Calculated properties

| Compound | Symmetry | Case | Functional | Result | experiment |
|---|---|---|---|---|---|
| Ag2Hg2InV3O12 | Cc | (010) surface | r²SCAN | valence band maximum below the vacuum level 6.6 eV | - |
| GaAl2Sb3 | Cc | - | HSE | computed E_gap 1.6 eV | - |
| Al2Si2O7(110) slab | C2/m, No. 12 | - | r²SCAN | γ_surf 0.8 J/m^2 | - |
| SiSe2 | I-42d, No. 122 | - | HSE | computed direct gap Eg^dir 3.31 eV | - |
| WSi2N4 | R3m | - | the study of doping limits (r²SCAN+rVV10, against HSE06's band edges) | E_CBM − E_pin for n-type doping -0.01 eV | - |
| Zn3GaS4Cl | I-4, No. 82 | - | HSE | computed E_gap 3.1 eV | - |
| MnCo10B3 | Fm-3m, No. 225 | - | r²SCAN | shear modulus 94 GPa; modulus of elasticity in tension 246 GPa | - |
| TaWReC2N | Amm2, No. 38 | - | r²SCAN | ΔEf -0.4 eV per atom | - |
| CaYSi2 | Amm2, No. 38 | - | derived from r²SCAN, and from the RPA on the lowest face (on RPBE's orbitals, with r²SCAN's relaxation) | shear modulus × atomic spacing / surface energy (RPA) 16.3 | - |
| Cs4ZnSe3(100) slab | P213, No. 198 | - | r²SCAN+rVV10 | γ_surf 0.3 J/m^2 | - |
| Mn8Sb16O33 | P1, No. 1 | - | r²SCAN+U | ΔEf -1.7 eV per atom | - |
| MoAsTe2 | P-3m1, No. 164 | - | HSE | computed direct gap Eg^dir 1.39 eV; computed E_gap with SO coupling 0.95 eV | - |
| PbCu16Be7Ge7SiTe32 | P1, No. 1 | - | r²SCAN, from the elastic constants | longitudinal sound velocity vl (polycrystalline average) 3.93 km s⁻¹; vt (polycrystal) 2.17 km s⁻¹; ΘD (elastic) 242 K | - |
| Zn8Be8Ge16PN31 | P1 | - | B3LYP | ΔEf -0.3 eV per atom | - |
| Sr3MoO6 | R-3, No. 148 | - | derived from the study of a defect (r²SCAN, against HSE06's band edges), and from the study of self-trapping (r²SCAN, with the carrier's self-interaction removed) | ΔE for replacing h⁺ with H⁺ -1.48 eV | - |
| Mg5Pt6Pb | P4/nmm, No. 129 | - | r²SCAN | ΔEf -0.8 eV per atom | - |
| Rb3Ac2AuS4 | P21/c, No. 14 | - | r²SCAN | mass per unit volume 4.98 g/cm³; E_hull (compound itself excluded from the hull) 23 meV atom⁻¹; cohesive energy (E_coh) 4.23 eV per atom | - |
| Cs2Ba3Mn2Mo3O20 | I-4, No. 82 | - | r²SCAN | mass per unit volume 4.28 g/cm³; E_hull (compound itself excluded from the hull) 28 meV atom⁻¹; cohesive energy (E_coh) 5.19 eV per atom | - |
| α-Gd2S3 | - | - | HSE | computed direct gap Eg^dir 1.56 eV | - |
| InMo3O6 | P21/m | - | r²SCAN+rVV10 | magnetic moment 0.0 Bohr magnetons per atom | - |
| Mn2InTaO6 | R3, No. 146 | - | r²SCAN+U | B0 176 GPa | - |
| WMo2C3 | P4/mmm, No. 123 | - | r²SCAN | volume 12 A^3/atom | - |
| KBa5BiZn3Ge5O19(O2) | P21, No. 4 | - | r²SCAN | B0 68 GPa | - |
| B3AsP2 | Cc, No. 9 | - | r²SCAN | computed E_gap 1.4 eV | - |
| Sr4Zn4Ge19 | I-43m, No. 217 | - | r²SCAN | mass per unit volume 5.53 g/cm³; E_hull (compound itself excluded from the hull) 44 meV atom⁻¹; cohesive energy (E_coh) 3.45 eV per atom | - |
| CaSi4O9 | P21, No. 4 | - | r²SCAN | shear modulus 33 GPa; modulus of elasticity in tension 80 GPa | - |
| Li6Ir7Te14 | P-3m1, No. 164 | - | r²SCAN+D4 | shear modulus 39 GPa; modulus of elasticity in tension 95 GPa | - |
| 1:2 ordered perovskite Ba3CoTa2O9 | - | - | r²SCAN+U | volume 14 A^3/atom | - |
| 3R-TaS2 | - | - | r²SCAN+rVV10 | ΔEf -1.2 eV per atom | TaS2 (phase not stated): formation enthalpy = -354 kJ/mol (298.15 K) |
| Sr7MgBe13As14 | P3, No. 143 | - | r²SCAN | B0 68 GPa | - |
| Mn6B2C | C2/m, No. 12 | - | r²SCAN | ΔEf -0.1 eV per atom | - |
| Ca2WO5 | P21/c | - | r²SCAN | mass per unit volume 5.56 g/cm³; E_hull (compound itself excluded from the hull) 41 meV atom⁻¹; cohesive energy (E_coh) 6.25 eV per atom | - |